Experiment gives AlPO4 (phase not stated) an optical gap of 8.1 eV. AlPO<sub>4</sub> in I4<sub>1</sub>/a was studied in hybrid DFT (HSE06), where its computed band gap equals 7.1 eV.
Within DFT (r2SCAN), Hf<sub>13</sub>Mo<sub>3</sub>N<sub>16</sub> in Pm-3m is found to have a compression modulus of 281 GPa.